Calculated properties

BaPt₅Ge₂ in No. 62 | r²SCAN | formation energy from the elements: -0.61 eV/atom
Tl₆Si₂O₇ in No. 147 | r²SCAN | formation energy from the elements: -1.71 eV/atom
cubic K₂MnF₆ | r²SCAN | formation energy from the elements: -3.00 eV/atom
CuGeON in No. 26 | HSE06 | formation energy from the elements: -0.60 eV/atom
Y₄Zr₃O₁₂ in No. 1 | r²SCAN | formation energy from the elements: -3.84 eV/atom
double perovskite Bi₂NiMnO₆ in No. 14 | r2SCAN+rVV10 | formation energy from the elements: -1.56 eV/atom
BaSrZnWO₆ in No. 216 | HSE06 | formation energy from the elements: -2.49 eV/atom
MoTeSe in No. 186 | r2SCAN+rVV10 | formation energy from the elements: -0.51 eV/atom
BaZn₂Si₂O₇ in No. 63 | r²SCAN | formation energy from the elements: -2.68 eV/atom
Li₂NiMnTi₂O₈ in No. 12 | r2SCAN+U | formation energy from the elements: -2.51 eV/atom
TlTiSbO₆ in No. 149 | r²SCAN | formation energy from the elements: -1.91 eV/atom
BaZn₂O₃ in No. 71 | r2SCAN+rVV10 | formation energy from the elements: -2.09 eV/atom
KSbB2O6 in Cc | HSE06 | formation energy from the elements: -2.10 eV/atom
TaVC₂ in No. 166 | PBEsol | formation energy from the elements: -0.57 eV/atom
Cd₃Br₂ in No. 70 | r2SCAN+D4 | formation energy from the elements: -0.45 eV/atom
Sr2ScGaO5 in Ima2 | r²SCAN | formation energy from the elements: -3.08 eV/atom
inverse perovskite La₃InO | r2SCAN+rVV10 | formation energy from the elements: -1.63 eV/atom
NbS₂ in No. 187 | r2SCAN+rVV10 | formation energy from the elements: -1.22 eV/atom [expt.: NbS2 (phase not stated): formation enthalpy -356 kJ/mol (298.15 K)]
Zr3Ag4Zn2 in I4/mmm | r²SCAN | formation energy from the elements: -0.07 eV/atom
Sr3HgN in Pm-3m | r²SCAN | formation energy from the elements: -0.61 eV/atom
Ca6Bi3O in Cmc21 | r2SCAN+rVV10 | formation energy from the elements: -1.35 eV/atom
CdGeAsP in No. 24 | r2SCAN+rVV10 | formation energy from the elements: -0.14 eV/atom
Hf4TaN5 in I4/m | r²SCAN | formation energy from the elements: -1.71 eV/atom
ordered Sr₀.₅Ca₀.₅TiGeO₅ in No. 4 | r2SCAN+rVV10 | formation energy from the elements: -2.92 eV/atom